| formula | symmetry | theory | result |
|---|---|---|---|
| NiSi4P4 | P1 | r²SCAN | average volume of nickel atoms by Bader partitioning 13.8 Å3; average volume of silicon atoms by Bader partitioning 10.9 Å3; average volume of phosphorus atoms by Bader partitioning 23.7 Å3 |
| MnNaCsCl6 | P312 | r2SCAN+U+rVV10 | average volume of cesium atoms by Bader partitioning 38.8 Å3; average volume of sodium atoms by Bader partitioning 8.9 Å3; average volume of manganese atoms by Bader partitioning 8.4 Å3; average volume of chlorine atoms by Bader partitioning 32.6 Å3 |
| LiSbF6 | R-3 | r²SCAN | average volume of lithium atoms by Bader partitioning 3.0 Å3; average volume of antimony atoms by Bader partitioning 8.1 Å3; average volume of fluorine atoms by Bader partitioning 15.1 Å3 |
| IrTh2Br2 | R-3m | r2SCAN+rVV10 | average volume of thorium atoms by Bader partitioning 23.1 Å3; average volume of iridium atoms by Bader partitioning 30.4 Å3; average volume of bromine atoms by Bader partitioning 37.4 Å3 |